Simulation summary

| Formula | Symmetry | Case | Method | Remark | Result |
|---|---|---|---|---|---|
| Ag | Fm-3m | Ag-site Si impurity at the edge dislocation (b = 1/2⟨110⟩), 1/2⟨110⟩(111) slip system, dislocation line along ⟨112⟩, one defect every 9.9 Å along the dislocation | DFT (PBEsol) | - | distance from Si to its nearest atom (in the bulk) 2.83 Å; Löwdin charge of Si (in the bulk) -0.97 e |
| clean copper (111) surface | - | reaction [C6H6N]* + Hf(OiPr)4 → OiPr* + [C6H6N]Hf(OiPr)3 (Hf(OiPr)4 = tetraisopropoxohafnium) at a full inhibitor layer of aniline (bound by aniline → C6H6N* + ½ H2; 5.4 per nm²), less one molecule per cell,, 1.48 nm² slab cell, gas phase at 10 Pa | transition-state theory on rev-vdW-DF2//r²SCAN+rVV10 | not checked against measurements; a surface atom is drawn up, over an unknown barrier; an inhibitor lifts off the surface, over an unknown barrier; from a constrained structure, not a true saddle; the final products' energy is unknown; with estimated vibrations | log10 of the net rate per site in s⁻¹, ignoring competing reactions (150 °C) -28.6; log10 of the net rate per site in s⁻¹, ignoring competing reactions (250 °C) -23.9; log10 of the net rate per site in s⁻¹, ignoring competing reactions (350 °C) -20.7 |